Simulation summary

AlB₂ (aluminum diboride) (space group P6/mmm), biaxial ε∥ = +2.25%, (101̄0) plane
functional: DFT-LDA
energy relative to the unstrained structure: 10.66 meV per atom
average in-plane normal stress (+ tensile, − compressive): 10.04 GPa